Computed values

r2SCAN run on amorphous InGaZnO₄ with a low mass density of 5.24 g cm⁻³, In atom (bonded to 5 O; 3.65 Å from the defect) at an O vacancy holding one H (charge -1; as H on metal; the missing O was bonded to 2 In and 2 Zn; nearest metals Zn at 2.1 Å, In at 2.2 Å, In at 2.3 Å, Zn at 2.3 Å and Ga at 3.4 Å) (remark: not checked against measurements; a learned potential made the glass; it may ionize in a larger cell; metals trap two of the electrons, and in HSE06 such forms are almost never as stable as charge +1; without the cell's charged background, about 0.2 eV higher per unit of positive charge; with the core hole its sign may differ) finished: initial-state In 1s binding-energy shift (relative to its element's mean in the defect-free film) = -0.24 eV, initial-state In 1s binding-energy shift (relative to the same atom without the defect) = -0.08 eV